DFT results

lacroixite (NaAl(PO4)F); r²SCAN; conduction-band Fröhlich electron–phonon coupling constant 2.63; E_b (electron polaron) 199 meV; electron effective mass including polaronic renormalisation 0.82 m0; α_h 7.27; average LO phonon energy 73 meV